Calculated properties

Task: estimate the WC result for BiHgBaK (space group F4̄3m).
Answer: electron effective mass 0.16 m_0

Task: estimate the DFT (r2SCAN) result for In₂CrSbO₈ (space group Cmmm) (in the unit cell of MoIn₂SbO₈).
Answer: mean nearest-neighbour distance 1.952 angstrom and average distance from the Cr site to its 6 nearest neighbors 1.919 angstrom

Task: estimate the DFT (LDA) result for TaHf₃C₂N₂ (space group Cmmm).
Answer: near-Fermi-level density of states (DOS, window half-width ≈ 0.2 eV) 0.269 states/eV per atom

Task: estimate the r2SCAN+rVV10 result for PbSn₂Pt₃ (space group R32).
Answer: formation energy per atom -0.51 eV/atom

Q: What does evGW0@r2SCAN give for BiBaLi (space group P6₃/mmc)?
A: The calculated energy gap is 1.25 eV.

Task: estimate the OFR2 result for In₄NPAs₂ (space group Amm2) (remark: doubtful: it includes the strain energy of another functional's geometry).
Answer: formation energy per atom -0.14 eV/atom

Q: What does PET-OMat-S (machine-learned potential) give for TlScK₂I₆ (space group R3)?
A: The mean atomic volume is 46.8 Å³/atom.

Q: What does WC give for PbSi₂CGe₂ (space group P3m1) (+3% biaxial strain in (112̄0), no Poisson relaxation)?
A: The near-Fermi-level density of states (DOS, window half-width ≈ 0.2 eV) is 0.089 states/eV per atom, the strain energy per atom is 20.51 meV per atom and the half-trace of the in-plane stress tensor (compression negative) is 4.850 GPa.

Task: estimate the EAM (force field) result for Cu₃AuPd₂ (space group P4/mmm).
Answer: mean atomic volume 13.9 Å³/atom

Task: estimate the PET-OMAD-S (machine-learned potential) result for WNbTa₂S₆ (space group R3) (remark: without LO-TO splitting).
Answer: highest Γ-point phonon frequency 452 1/cm

Task: estimate the DFT (r2SCAN) result for Ti₂MoZrSi₄ (space group Pm).
Answer: formation energy per atom -0.68 eV/atom

Task: estimate the DFT (r2SCAN) result for Zn₂CdMgO₄ (space group I4̄m2) (biaxial ε∥ = +2%, (001) plane).
Answer: mean atomic volume 10.9 Å³/atom